Simulation summary

Formula & Case & Method & Remark & Result \\
\hline
H loss from CoH(PF3)4* to give Co(PF3)4* and H* on the Si-terminated (111) facet of CoSi2 already carrying 6.1 Si adatoms per nm² & 1.49 nm² cell & rev-vdW-DF2 & this method missed its lab check on clean surfaces' barriers; the barrier may be too low, as DFT didn't follow the whole path & activation barrier from the adsorbed reactant 0.41 eV; energy of the transition state relative to the gas-phase reactant -0.25 eV \\
reaction Ir(CH2CHCHCH2)(Cp)* → Ir(CH2CHCHCH2)* + (Cp)* on Ir(211) & - & optB88-vdW//rev-vdW-DF2 & the same calculation in rev-vdW-DF2 missed its lab check; DFT didn't follow the whole path & activation barrier from the adsorbed reactant 0.02 eV; energy of the transition state relative to the gas-phase reactant -4.27 eV \\
reaction Ni(CH3N(CH3)CH2C(CH3)O)(dmap)* → Ni(dmap)* + CH3N(CH3)CH2C(CH3)O* on Ni/Si-terminated NiSi(010) (axes b < a < c) & dmap: 1-dimethylamino-2-propoxide & optB88-vdW//rev-vdW-DF2 & the same calculation in rev-vdW-DF2 missed its lab check; the saddle has no imaginary mode on a rigid slab; the surface itself rearranges; an earlier saddle may be higher & activation barrier from the adsorbed reactant 0.48 eV \\
reaction SiHCl3* → SiCl3* + H* on Si-terminated tetragonal MoSi2(112) precovered with 4.0 N(CH3)2 per nm² & 1.24 nm² cell & r2SCAN+rVV10//rev-vdW-DF2 & the same calculation in rev-vdW-DF2 missed its lab check on clean surfaces' barriers; the barrier may be too low, as DFT didn't follow the whole path & activation barrier from the adsorbed reactant 1.15 eV; energy of the transition state relative to the gas-phase reactant 0.81 eV \\
surface reaction SiF2(a) → SiF(a) + F(a) on the Si termination of HfSi(210) (unit cell axes b < c < a) & - & rev-vdW-DF2 & this method missed its lab check & activation barrier from the adsorbed reactant 0.27 eV; energy of the transition state relative to the gas-phase reactant -1.63 eV \\
loss of CH3 from adsorbed Ti(CH3)Cl3, giving TiCl3* and CH3*, on Al-terminated Al3Ti(110) already carrying 5.7 C2H5 per nm² & 1.4 nm² cell & optB88-vdW//rev-vdW-DF2 & the same calculation in rev-vdW-DF2 missed its lab check on clean surfaces' barriers; an adsorbed state may be short-lived; the program warned about an electronic state; the layer rearranges into a higher form than its reference, and a lower one may exist; a lower path may have been missed; only an estimate, as no saddle converged & activation barrier from the adsorbed reactant 1.98 eV \\
reaction Ti(CH3)2Cp2* → Ti(CH3)2(Cp)* + (Cp)* on N/Ti-terminated TiN(100) & - & r2SCAN+rVV10//rev-vdW-DF2 & the same calculation in rev-vdW-DF2 missed its lab check; DFT didn't follow the whole path & activation barrier from the adsorbed reactant 1.15 eV; energy of the transition state relative to the gas-phase reactant 0.08 eV \\
reaction Hf(cyclo[CCHCHCHCH])Cp(NH)Cl* → Hf(cyclo[CCHCHCHCH])(NH)Cl* + (Cp)* on Hf/N-terminated HfN(100) & - & rev-vdW-DF2 & this method missed its lab check & activation barrier from the adsorbed reactant 1.48 eV \\
reaction Ru(CH2CHCHCH2)(PhEt)* → Ru(PhEt)* + CH2CHCHCH2* on Ru(10-15) precovered with 5.9 NH per nm² & 1.69 nm² cell, PhEt: ethylbenzene & optB88-vdW//rev-vdW-DF2 & the same calculation in rev-vdW-DF2 missed its lab check on clean surfaces' barriers; the layer rearranges into a higher form than its reference, and a lower one may exist; the search may have missed a lower arrangement of the layer & activation barrier from the adsorbed reactant 0.47 eV; energy of the transition state relative to the gas-phase reactant -2.49 eV \\
the reaction AlCl3* → AlCl2* + Cl* on Al/Sc-terminated Al3Sc(111) precovered with 10.3 Sc per nm² & 1.16 nm² cell & r2SCAN+rVV10//rev-vdW-DF2 & the same calculation in rev-vdW-DF2 missed its lab check on clean surfaces' barriers; may include the slab's own magnetism; the program warned about an electronic state; an adsorbed state may be short-lived; it may split as it lands; the surface itself rearranges & activation barrier from the adsorbed reactant 0.22 eV \\
AlH(CH3)2Cl(ads) → AlH(CH3)2(ads) + Cl(ads) on Al-terminated Ni2Al3(10-11) & - & RPBE//rev-vdW-DF2 & an earlier saddle may be higher & activation barrier from the adsorbed reactant 0.18 eV \\
reaction Ti(N(CH3)2)3(Cp)* → Ti(CH3NCH2)(N(CH3)2)2(Cp)* + H* on Si-terminated C54-TiSi2(111) precovered with 8.8 Cl per nm² & 1.82 nm² cell & RPBE//rev-vdW-DF2 & the surface itself rearranges; the layer rearranges into a lower form than its reference; an adsorbed state may be short-lived; counts from the reactant's rearranged layer; may include a further rebuilding of the surface; only an estimate, as no saddle converged; the reactant is unbound in this method, so this means little & activation barrier from the adsorbed reactant 0.97 eV \\